Computed values

We ran DFT-PBEsol on a neutral N vacancy (site 1 of 3) in AlB3N3As in Pm (32-atom cell, from the pure elements) and found that its formation energy is 3.0 eV.
We ran r2SCAN+rVV10 on a neutral Cu interstitial in BaAg2CuF8 in I-4 (24-atom cell, from the pure elements) (remark: doubtful: it includes the strain energy of another functional's geometry) and found that its formation energy is -2.1 eV.
When a neutral Al vacancy (VAl) in RuPtZnAl in No. 216 (32-atom cell, from the pure elements) is calculated with SevenNet-0 (machine-learned potential), the formation energy is 3.2 eV.
We ran SCAN on neutral H at an interstitial site (H_i) in Pb8S5Se3 in No. 2 (32-atom cell, from the pure elements) (remark: doubtful: it includes the strain energy of another functional's geometry) and found that its formation energy is 1.1 eV.
When a neutral Cd-on-Pb antisite (site 2 of 4) in Pb4Cd2SnTe7 in Cm (42-atom cell, from the pure elements) is calculated with DFT-HSE06 (remark: doubtful: it includes the strain energy of another functional's geometry), the formation energy is 0.2 eV.
When a neutral Mg vacancy (VMg) (4-fold site) in Mg3CdSn2O8 in No. 12 (28-atom cell, from the pure elements) is calculated with DFT-r2SCAN, the formation energy is 8.8 eV.
We ran DFT (LDA) on a neutral Si-on-Pd antisite in Ba2Pd6SiP in R-3m (30-atom cell, from the pure elements) (remark: doubtful: it includes the strain energy of another functional's geometry) and found that its formation energy is 0.8 eV.
When a neutral O vacancy (VO) (3-fold site) in yttrium tantalate in No. 31 (24-atom cell, from the pure elements) is calculated with r2SCAN+D3(BJ)-ATM, the formation energy is 6.5 eV.
We ran optB88-vdW on a neutral Pd vacancy (VPd) (site 1 of 4) in MoPd9Ag2 in No. 123 (24-atom cell, from the pure elements) (remark: doubtful: it includes the strain energy of another functional's geometry) and found that its formation energy is 1.4 eV.
We ran r2SCAN+D4 on a neutral Rb vacancy (VRb) in RbK3Na2As2 in No. 156 (32-atom cell, from the pure elements) and found that its formation energy is 1.1 eV.
We ran r2SCAN+rVV10 on a neutral As vacancy (VAs) in Ti5As3 in No. 193 (32-atom cell, Ti-rich) (remark: doubtful: it includes the strain energy of another functional's geometry) and found that its formation energy is 1.2 eV.
When a neutral Mo vacancy (VMo) (site 3 of 3) in Nb6Mo5Al in No. 12 (24-atom cell, from the pure elements) is calculated with DFT-PBEsol, the formation energy is 2.8 eV.